Computed values

A neutral Pd vacancy (11-fold site) in Pd6GeSi2 in P31m (27-atom cell) was studied in DFT (PBEsol), where its density of states within about 0.4 eV of the Fermi level equals 0.224 states/eV per atom.
Al1 Hf1 Pd1 in No. 216 was studied in AM05, where its density of states within about 0.2 eV of the Fermi level equals 1.751 states/eV per atom and its mean Fermi velocity equals 1.567 10⁵ m/s.
A neutral selenium antisite on the tellurium site (next to 2 Bi and 1 Sc) in a sheet of Bi1 Sc1 Se1 Te2 (20-atom supercell) was studied in DFT (PBEsol), where its height between the outermost atoms equals 7.061 Å, its mean outward shift of the defect site's first shell of neighbours equals -0.027 Å and its largest shift of a host atom equals 0.087 Å.
Within HSE06 hybrid DFT, Mg1 O3 Pb1 in No. 161 is found to have a computed smallest direct gap of 2.070 eV.
Within MACE-MPA-0 (machine-learned potential), a hafnium substitutional on titanium (site 2 of 2) in C4 Ti3 W1 in No. 166 (1 of 12 replaced) is found to have a substitution energy of 0.20 eV.
Si2 Ti1 Zr1 in No. 31 was studied in DFT (PBE), where its volume equals 16.4 Å³ per atom.
Within DFT (PBEsol), a neutral tantalum antisite on the molybdenum site in Mo1 N2 Ta1 in No. 187 (36-atom supercell) is found to have a mean outward shift of the defect site's first shell of neighbours of -0.010 Å and a largest shift of a host atom of 0.015 Å.
Within vdW-DF-C09, the (111) surface plane of In3 La1 in No. 221 (slab thickness = 5.5 Å) is found to have a density of states within about 0.2 eV of the Fermi level of 0.551 states/eV per atom.